Al<sub>4</sub>CuPdSc<sub>2</sub> (0 1 0) surface (space group No. 38), film 10.3 angstroms in thickness by HSE06 hybrid DFT => calculated bandgap energy 0.00 eV
TlHgCsCl<sub>6</sub> (11-20) surface (space group No. 149), film 3.4 angstroms in thickness by r2SCAN+rVV10 => ionization potential 7.57 eV
Hg<sub>5</sub>InCa<sub>10</sub> (space group No. 8), intermediate defect pair by HSE06 hybrid DFT => DOS near E<sub>F</sub> (about ±0.4 eV) 0.700 states/eV per atom
In<sub>4</sub>Ni<sub>2</sub>MgCa (0 1 0) surface (space group No. 38), film 10.5 angstroms in thickness by N12 (remark: doubtful: it includes the strain energy of another functional's geometry) => surface formation energy 1.08 J/m²
Al<sub>4</sub>CuNi<sub>2</sub> (space group No. 160), neutral vacant Ni site (next to 6 Al and 6 Ni), 28-atom supercell, elemental reference states by DFT (PBEsol) => E<sub>form</sub> 1.64 eV
GdPd2Si (space group Pnma), (100) surface, 3.7 Å film by r2SCAN meta-GGA => surface formation energy 1.56 J/m²
RaPo (0 0 1) surface (space group No. 225), film 14.6 angstroms in thickness by TASK => ionization potential 4.20 eV
Pd<sub>6</sub>Fe<sub>2</sub>V (0 1 0) surface (space group No. 69), film 11.2 angstroms in thickness by DFT (PBEsol) (remark: doubtful) => E<sub>vac</sub> − E<sub>F</sub> 4.75 eV